| compound | space group | system | functional | remark | migration energy Em of Cu_i along the easiest route [eV] |
|---|---|---|---|---|---|
| tetragonal Na1 O2 Tb1 | I41/amd, No. 141 | - | r²SCAN (on a learned potential's structures, which DFT didn't relax again where its forces were small, with any size correction from that potential's own relaxations) | - | 0.569 |
| CaV2O6 | C2/m | - | r²SCAN (on a learned potential's structures, which DFT didn't relax again where its forces were small, with any size correction from that potential's own relaxations) | here with no correction for the supercell's size | 0.34 |
| beta-NaFeO2-type magnesium tin nitride | - | - | r²SCAN (on a learned potential's structures, which DFT didn't relax again where its forces were small, with any size correction from that potential's own relaxations) | - | 0.474 |
| GaSiO3 | P-31m | - | r²SCAN (on a learned potential's structures, which DFT didn't relax again where its forces were small, with any size correction from that potential's own relaxations) | - | 0.414 |
| tetragonal hafnium germanate (HfGeO4) | I41/a, No. 88 | ion: Cu, by: interstitial, directions: 1 | r²SCAN (on a learned potential's structures, which DFT didn't relax again where its forces were small, with any size correction from that potential's own relaxations) | here with no correction for the supercell's size | 0.771 |
| orthorhombic Ag5 O4 Si1 | Pnnm, No. 58 | - | r²SCAN (on a learned potential's structures, which DFT didn't relax again where its forces were small, with any size correction from that potential's own relaxations) | here with no correction for the supercell's size | 0.631 |
| alpha-cristobalite silica | P41212, No. 92 | - | r²SCAN (on a learned potential's structures, which DFT didn't relax again where its forces were small, with any size correction from that potential's own relaxations) | here with no correction for the supercell's size | 0.139 |
| tetragonal lithium titanium silicate (Li2TiSiO5) | P4/nmm, No. 129 | ion: Cu, by: interstitial, directions: 1 | r²SCAN (on a learned potential's structures, which DFT didn't relax again where its forces were small, with any size correction from that potential's own relaxations) | - | 0.413 |
| La3VO6 | Cmc21 | - | r²SCAN (on a learned potential's structures, which DFT didn't relax again where its forces were small, with any size correction from that potential's own relaxations) | - | 0.409 |
| monoclinic Ga2 O7 Si2 | P21/c, No. 14 | - | r²SCAN (on a learned potential's structures, which DFT didn't relax again where its forces were small, with any size correction from that potential's own relaxations) | - | 1.343 |
| cubic barium zirconate | - | - | r²SCAN (on a learned potential's structures, which DFT didn't relax again where its forces were small, with any size correction from that potential's own relaxations) | - | 1.256 |
| orthorhombic Fe1 Gd3 O6 | Cmc21, No. 36 | - | r²SCAN (on a learned potential's structures, which DFT didn't relax again where its forces were small, with any size correction from that potential's own relaxations) | - | 0.442 |
| rhombohedral BaCeO3 | R-3c | - | r²SCAN (on a learned potential's structures, which DFT didn't relax again where its forces were small, with any size correction from that potential's own relaxations) | here with no correction for the supercell's size | 0.914 |
| ilmenite-type zinc metatitanate | R-3, No. 148 | ion: Cu, by: interstitial, directions: 1 | r²SCAN+U (on a learned potential's structures, which DFT didn't relax again where its forces were small, with any size correction from that potential's own relaxations) | - | 0.738 |
| trigonal Al2 Ga4 O9 | P-3c1, No. 165 | - | r²SCAN (on a learned potential's structures, which DFT didn't relax again where its forces were small, with any size correction from that potential's own relaxations) | - | 1.172 |
| cubic La2 O7 Pd2 | Fd-3m, No. 227 | - | r²SCAN (on a learned potential's structures, which DFT didn't relax again where its forces were small, with any size correction from that potential's own relaxations) | here with no correction for the supercell's size | 1.569 |
| LiCa3OsO6 | R-3c | - | r²SCAN (on a learned potential's structures, which DFT didn't relax again where its forces were small, with any size correction from that potential's own relaxations) | - | 0.666 |
| orthorhombic Al2 Ge1 N4 Zn1 | Pmn21, No. 31 | ion: Cu, by: interstitial, directions: 1 | r²SCAN (on a learned potential's structures, which DFT didn't relax again where its forces were small, with any size correction from that potential's own relaxations) | - | 0.557 |
| orthorhombic As1 Mg2 N3 | Imm2, No. 44 | ion: Cu, by: interstitial, directions: 1 | r²SCAN (on a learned potential's structures, which DFT didn't relax again where its forces were small, with any size correction from that potential's own relaxations) | here with no correction for the supercell's size | 1.231 |
| cubic magnesium orthogermanate (Mg2GeO4) | Fd-3m, No. 227 | ion: Cu, by: interstitial, directions: 1 | r²SCAN (on a learned potential's structures, which DFT didn't relax again where its forces were small, with any size correction from that potential's own relaxations) | - | 0.209 |
| Ca3Ti2O7 | Cmc21 | - | r²SCAN (on a learned potential's structures, which DFT didn't relax again where its forces were small, with any size correction from that potential's own relaxations) | - | 0.29 |
| monoclinic Na2 O6 Sn1 Te1 | P21/c, No. 14 | - | r²SCAN (on a learned potential's structures, which DFT didn't relax again where its forces were small, with any size correction from that potential's own relaxations) | here with no correction for the supercell's size | 0.514 |
| orthorhombic Gd3 O6 V1 | Cmc21, No. 36 | - | r²SCAN (on a learned potential's structures, which DFT didn't relax again where its forces were small, with any size correction from that potential's own relaxations) | - | 0.487 |
| olivine manganese orthogermanate | - | - | r²SCAN+U (on a learned potential's structures, which DFT didn't relax again where its forces were small, with any size correction from that potential's own relaxations) | - | 1.051 |
| HfSi2O6 | C2/c | - | r²SCAN (on a learned potential's structures, which DFT didn't relax again where its forces were small, with any size correction from that potential's own relaxations) | - | 0.45 |
| orthorhombic Er1 Mn2 O5 | Pbam, No. 55 | ion: Cu, by: interstitial, directions: 1 | r²SCAN (on a learned potential's structures, which DFT didn't relax again where its forces were small, with any size correction from that potential's own relaxations) | - | 1.474 |
| orthorhombic Gd2 O4 Sr1 | Pnma, No. 62 | - | r²SCAN (on a learned potential's structures, which DFT didn't relax again where its forces were small, with any size correction from that potential's own relaxations) | - | 1.009 |
| Sr3Sn2O7 | Cmc21 | - | r²SCAN (on a learned potential's structures, which DFT didn't relax again where its forces were small, with any size correction from that potential's own relaxations) | here with no correction for the supercell's size | 0.281 |
| monoclinic lead metaniobate (PbNb2O6) | C2/c, No. 15 | ion: Cu, by: interstitial, directions: 1 | r²SCAN (on a learned potential's structures, which DFT didn't relax again where its forces were small, with any size correction from that potential's own relaxations) | here with no correction for the supercell's size | 0.844 |
| rhombohedral B2 O6 Sr1 Ti1 | R-3, No. 148 | ion: Cu, by: interstitial, directions: 1 | r²SCAN (on a learned potential's structures, which DFT didn't relax again where its forces were small, with any size correction from that potential's own relaxations) | - | 0.08 |
| praseodymium gallium garnet (Pr3Ga5O12) | - | - | r²SCAN (on a learned potential's structures, which DFT didn't relax again where its forces were small, with any size correction from that potential's own relaxations) | - | 0.429 |
| calcio-olivine (dicalcium silicate) | - | - | r²SCAN (on a learned potential's structures, which DFT didn't relax again where its forces were small, with any size correction from that potential's own relaxations) | - | 0.324 |